Computed values

gaseous Al(Me-amd)(C2H5)2, 10 Pa in 100 Pa of N2, Me-amd: N,N'-dimethylacetamidinate | unimolecular rate theory on r²SCAN-D4//PBE0-D3(BJ) (remark: the same calculation in ωB97M-V missed its lab check on main-group rates) | log10 of the total first-order rate constant for one-step unimolecular decomposition, in s⁻¹, at 100 °C -13.8 | log10 of the total first-order rate constant for one-step unimolecular decomposition, in s⁻¹, at 200 °C -8.1 | log10 of the total first-order rate constant for one-step unimolecular decomposition, in s⁻¹, at 300 °C -4.4 | log10 of the total first-order rate constant for one-step unimolecular decomposition, in s⁻¹, at 400 °C -1.7 | T at which k_uni,tot = 0.01 s⁻¹ (one-step decomposition) 385 °C